Compound & Symmetry & System & experiment & Theory & Remark & Result \\
\hline
Ag3NiPd6Se8 & P1 & (110) surface & - & r²SCAN & - & E_surf 0.68 J/m² \\
Si2B11P & Cm & - & - & r²SCAN & - & K0 185 GPa \\
antimonic oxide & C2/c & - & - & r2SCAN+rVV10 & - & G-modulus 91 GPa; Young's modulus (Y) 229 GPa \\
YMg3N3 & R-3 & - & - & r²SCAN & - & V/N 13.4 Å³/atom \\
Nb6Mn6ZnGaSi4(01-12) surface & P3 & - & - & r²SCAN & - & E_surf 2.37 J/m² \\
Ti4Mn4Al & Pmma & - & - & PBEsol & - & formation energy from the elements -0.26 eV per atom \\
Ag2HfTiO5 & Cmcm & - & - & r²SCAN & - & V/N 15.2 Å³/atom \\
FeTiSnO6 & P2/m & - & - & r2SCAN+U+rVV10 & - & mass per unit volume 5.06 g/cm3; decomposition energy ΔEd (compound minus competing phases) 67 meV per atom \\
MgSb2SiTe6 & R-3m & - & - & r2SCAN+rVV10 & - & V/N 29.8 Å³/atom \\
AlBN2(1 1 0) surface & I-42d & - & - & r²SCAN & - & E_surf 2.13 J/m² \\
Al2IrO5 & Cmcm & - & - & r²SCAN & - & theoretical Eg (direct) 0.48 eV \\
Bi3RhZrIr3O14(0 0 1) surface & C2 & - & - & r²SCAN & - & E_surf 1.10 J/m² \\
NdVSbO & P4/nmm & - & - & r²SCAN & 4f moments left out & FM stabilisation energy against the most favourable competing order -115 meV per magnetic atom \\
Ba5Ta2W2O13 & Cmcm & - & - & r²SCAN & - & K0 157 GPa \\
MgSn2VO6 & R-3 & - & - & r2SCAN+U & - & K0 167 GPa \\
ZnIn2GeN4 & Pmn2_1 & - & - & r²SCAN & - & mass per unit volume 6.58 g/cm3; decomposition energy ΔEd (compound minus competing phases) 22 meV per atom; cohesion energy 3.86 eV per atom \\
BaGa4C5 & Cmcm & - & - & r2SCAN+rVV10 & - & V/N 15.7 Å³/atom \\
PtSnS2 & C2/c & - & - & PET-MAD, harmonic, on a structure that the potential relaxed and DFT didn't & - & frequency of the softest zone-centre optic mode with a machine-learning interatomic potential (negative when imaginary) 18 cm^-1; MLIP highest zone-center phonon frequency without the non-analytical correction 395 cm^-1; lowest phonon frequency at cell-doubling wavevectors from a machine-learning potential (negative if imaginary) -2 cm^-1; phonon ω_max (MLIP) 395 cm^-1 \\
AcCoNi4 & P-6m2 & - & - & PBEsol & - & formation energy from the elements -0.12 eV per atom \\
V7Se8 & P-3m1 & - & - & r2SCAN+D4 & - & V/N 18.8 Å³/atom \\
LuYCo2C2(0 1 2) surface & Pmmm & - & - & r²SCAN & - & E_surf 1.85 J/m² \\
CrTa17N9 & Cm & - & - & r²SCAN & - & G-modulus 118 GPa; Young's modulus (Y) 310 GPa \\
Cu2HfF8 & I422 & - & - & r2SCAN+U & - & maximum atomic magnetic moment μ_max 0.80 μ_B; spontaneous magnetization 0.00 T; FM stabilisation energy against the most favourable competing order -1 meV per magnetic atom \\
bismuth manganese trioxide(11-20) surface & P6_3cm & - & - & r2SCAN+rVV10 & - & E_surf 0.48 J/m² \\
Cu2ZnI4 & I-42m & - & - & r²SCAN & - & G-modulus 12 GPa; Young's modulus (Y) 32 GPa \\
Co4Pd & R-3m & double counting: fixed, bands: pbesol, kelvin: 600 & - & PBEsol+DMFT at 600 K with a fixed double counting & - & smaller of the magnetic-ion shares of the valence and conduction band edge states in DMFT, taken as 0 when no gap exists or a wide band sets it 0.00 % \\
Os2Si & P6_3/mmc & - & - & r²SCAN & - & formation energy from the elements -0.02 eV per atom \\
MnGeSi2N5 & P2_1/c & - & - & r²SCAN & - & formation energy from the elements -0.81 eV per atom \\
V4O9(OH) & Aem2 & - & - & r2SCAN+U & - & V/N 12.3 Å³/atom \\
ZrNbMn3Si & P-3m1 & - & - & r²SCAN & - & formation energy from the elements -0.34 eV per atom \\
Cs10Rb2TiPb5Sn3S4 & P1 & - & - & r2SCAN+rVV10 & - & total magnetic moment per atom 0.00 μ_B/atom \\
KCN & Cc & - & KCN (Fm-3m): density 1.55 g/cm³ & r²SCAN & - & mass per unit volume 1.60 g/cm3; decomposition energy ΔEd (compound minus competing phases) 123 meV per atom; cohesion energy 4.79 eV per atom \\